First-principles data

crystal & case & theory & strain-induced change in total energy [meV atom⁻¹] & longitudinal stress in uniaxial tension (+) or compression (−) [GPa] \\
\hline
A15 AuTa$_3$ & ε_[110] = +1.2%, uniaxial & CHGNet 0.3.0 (machine-learned potential) & 0.805 & 1.229 \\